| Crystal | System | Functional | Remark | Result |
|---|---|---|---|---|
| CO₂ adspecies on the Si termination of NiSi₂(111) | - | RPBE//rev-vdW-DF2 | the same calculation in rev-vdW-DF2 missed its lab check | adsorption energy (negative if bound) 0.54 eV; formation energy (against H2O(g), CH4(g) and H2(g)) 2.56 eV |
| AsH3 adsorbed on amorphous SiO2 with 4.1 OH per nm² | coverage 0.69 per nm², intact | r2SCAN+rVV10 | this method missed its lab check; one small patch, and a learned potential made the glass; the surface is metastable, as it has a lower form | adsorption energy (negative if bound) -0.42 eV |
| adsorbed NHNH on N/Ti-terminated TiN(100) | - | rev-vdW-DF2 | this method missed its lab check | adsorption energy (negative if bound) -2.04 eV; formation energy (against NH3(g) and H2(g)) 1.21 eV |
| HI on Ru(0001) | - | r2SCAN+rVV10//rev-vdW-DF2 | the same calculation in rev-vdW-DF2 missed its lab check; some starts fell apart, so it may be short-lived | adsorption energy (negative if bound) -0.90 eV |
| AlMe2(OiPr) adsorbed on amorphous HfO2 with 6.7 OH per nm² | associative (non-dissociative) adsorption at 0.84 nm⁻² | RPBE-D3//r2SCAN+rVV10 | not checked against measurements; one small patch, and a learned potential made the glass; counts from the monomer, though the vapour can be largely dimers | adsorption energy (negative if bound) -2.23 eV |
| SiH₂Cl₂ on amorphous Si₂N₂O with NH₂, OH and NH surface densities of 1.7, 3.4 and 3.4 nm⁻² | associative (non-dissociative) adsorption at 0.85 nm⁻² | rev-vdW-DF2//r2SCAN+rVV10 | not checked against measurements; one small patch, and a learned potential made the glass; the surface is metastable, as it has a lower form | adsorption energy (negative if bound) -0.46 eV |
| MoO₂Cl₂ adsorbed on NH₂/NH₃-terminated AlN(0001), 3 NH₂ and 1 NH₃ per 4 top Al atoms | associative (non-dissociative) adsorption at 1.00 nm⁻² | rev-vdW-DF2//r2SCAN+rVV10 | not checked against measurements; the slab has an unscreened polarization field | adsorption energy (negative if bound) -0.44 eV |
| 2,2,6,6-tetramethyl-3,5-heptanedione (enol) adsorbed on hydroxylated α-Al2O3(0001), with 15.3 bridging OH per nm² | coverage 0.73 per nm², intact | ωB97M-V//r2SCAN+rVV10 | not checked against measurements | adsorption energy (negative if bound) -1.11 eV |
| HCOOH adsorbed on 4H-SiC(0001), with one OH on each top Si atom | coverage 1.02 per nm², intact | r2SCAN+rVV10 | not checked against measurements; an idealized termination | adsorption energy (negative if bound) -0.63 eV |
| HCHO adspecies on the Si termination of Mo₅Si₃(110) | - | r2SCAN+rVV10//rev-vdW-DF2 | the same calculation in rev-vdW-DF2 missed its lab check | adsorption energy (negative if bound) -2.13 eV; formation energy (against CH4(g), H2O(g) and H2(g)) 0.48 eV |
| H2 adsorbed on Al-terminated RuAl(100) precovered with 14.9 F per nm² | 1.07 nm² cell | optB88-vdW//rev-vdW-DF2 | the same calculation in rev-vdW-DF2 missed its lab check on clean surfaces; the surface itself rearranges | adsorption energy (negative if bound) -0.08 eV; change in adsorption energy from the clean surface (positive if weaker) -0.02 eV |
| InCl3 adsorbed on hydroxylated β-Ga2O3(010), with 5.8 terminal OH and 5.8 bridging OH per nm² | coverage 0.73 per nm², intact | r2SCAN+rVV10 | not checked against measurements; counts from the monomer, though the vapour can be largely dimers | adsorption energy (negative if bound) -2.73 eV |
| SiMe2(NMe2)2 adsorbed on hydroxylated hexagonal La2O3(0001), with 10.0 OH per nm² | associative (non-dissociative) adsorption at 0.83 nm⁻² | rev-vdW-DF2//r2SCAN+rVV10 | not checked against measurements; one of several forms of this termination; the surface is metastable, as it has a lower form | adsorption energy (negative if bound) -0.80 eV |
| Ru(EtCp)2 adsorbed on bare Si0.5Ge0.5(100), with buckled dimers (p(2×2)) | associative (non-dissociative) adsorption at 0.82 nm⁻² | ωB97M-V//r2SCAN+rVV10 | the same calculation in r2SCAN+rVV10 missed its lab check; partly dissociated, with a bond stretched by over 18%; one random arrangement of the alloy | adsorption energy (negative if bound) -1.18 eV |
| H2S adsorbed on amorphous Si3N4 with 4.3 NH2 and 4.3 NH per nm² | coverage 0.86 per nm², intact | HSE06-D3//r2SCAN+rVV10 | not checked against measurements; one small patch, and a learned potential made the glass; the surface is metastable, as it has a lower form | adsorption energy (negative if bound) -0.61 eV |
| HF on Si(100)(2×1) with a single OH and a single H on each dimer, the OH groups aligned on one side of the row | associative (non-dissociative) adsorption at 0.85 nm⁻² | ωB97M-V//r2SCAN+rVV10 | not checked against measurements | adsorption energy (negative if bound) -0.66 eV |
| hydroxylated bixbyite In₂O₃(111) (3.4 bridging OH per nm²) with adsorbed H₂S | associative (non-dissociative) adsorption at 0.56 nm⁻² | RPBE-D3//r2SCAN+rVV10 | not checked against measurements; at best metastable, as a reacted form is lower in r2SCAN+rVV10 | adsorption energy (negative if bound) -0.57 eV |
| Si(CH3)3(N(C(CH3)(NCH(CH3)2))(CH(CH3)2)) adsorbed on Cu(111) | - | r2SCAN+rVV10//rev-vdW-DF2 | the same calculation in rev-vdW-DF2 missed its lab check | adsorption energy (negative if bound) -1.09 eV; formation energy (against CH4(g), NH3(g), SiH4(g) and H2(g)) 7.14 eV |
| AlH₂(N,N'-dimethylacetamidinate) adsorbed on Ni(111) | Me-amd: N,N'-dimethylacetamidinate | r2SCAN+rVV10//rev-vdW-DF2 | the same calculation in rev-vdW-DF2 missed its lab check; some starts fell apart, so it may be short-lived | adsorption energy (negative if bound) -2.43 eV; formation energy (against Al(s), CH4(g), NH3(g) and H2(g)) 2.32 eV |
| diethylzinc on clean Mo(110) | associative (non-dissociative) adsorption at 0.89 nm⁻² | RPA@PBEsol//r2SCAN+rVV10 | not checked against measurements; at best metastable, as a reacted form is lower in r2SCAN+rVV10 | adsorption energy (negative if bound) -1.44 eV |
| AlCl₃ on the bare (001) surface of anatase TiO₂ | associative (non-dissociative) adsorption at 0.78 nm⁻² | HSE06-D3//r2SCAN+rVV10 | not checked against measurements; partly dissociated, with a bond stretched by over 18%; the real surface's reconstruction is left out; counts from the monomer, though the vapour can be largely dimers; a bond of the surface opens | adsorption energy (negative if bound) -4.83 eV |
| H₂S adsorption complex on an isolated two-dimensional MoS₂ single layer | associative (non-dissociative) adsorption at 0.72 nm⁻² | RPA+rSE@PBEsol//r2SCAN+rVV10 | not checked against measurements | adsorption energy (negative if bound) -0.17 eV |
| fluorine adatom on boron-precovered rhodium (111) (23.8 × 10¹⁴ B atoms/cm²) | supercell area of 1.01 nm² | rev-vdW-DF2 | this method missed its lab check on clean surfaces; the surface itself rearranges; the layer has a lower arrangement that the search missed | adsorption energy (negative if bound) -6.04 eV; change in adsorption energy from the clean surface (positive if weaker) -2.27 eV |
| SiMe3(OH) adsorbed on bare W(110) | associative (non-dissociative) adsorption at 0.88 nm⁻² | vdW-DF2 | the same calculation in r2SCAN+rVV10 missed its lab check | adsorption energy (negative if bound) -0.80 eV |
| SiF₃CH₃ on MnP-type RhSi(011), Si-terminated, in the b < a < c axis setting | - | RPBE//rev-vdW-DF2 | the same calculation in rev-vdW-DF2 missed its lab check | adsorption energy (negative if bound) 0.13 eV; formation energy (against CH4(g), SiH4(g), HF(g) and H2(g)) -3.24 eV |
| RuCl₂(CO)₃ adsorbed on CsCl-type RuSi(110) with Ru/Si termination | - | rev-vdW-DF2 | this method missed its lab check | adsorption energy (negative if bound) -3.15 eV; formation energy (against Ru(s), CH4(g), H2O(g), HCl(g) and H2(g)) 2.88 eV |
| SiCl₄ adsorbed on OH/H₂O-terminated GaN(0001), 3 OH and 1 H₂O per 4 top Ga atoms | associative (non-dissociative) adsorption at 0.95 nm⁻² | rev-vdW-DF2//r2SCAN+rVV10 | not checked against measurements; partly dissociated, with a bond stretched by over 18%; the slab has an unscreened polarization field; the surface is metastable, as it has a lower form; at best metastable, as a reacted form is lower in r2SCAN+rVV10; a bond of the surface opens | adsorption energy (negative if bound) -0.61 eV |
| HfI4 adsorbed on bare Ge(100), with buckled dimers (p(2×2)) | coverage 0.78 per nm², intact | rev-vdW-DF2//r2SCAN+rVV10 | the same calculation in r2SCAN+rVV10 missed its lab check | adsorption energy (negative if bound) -1.66 eV |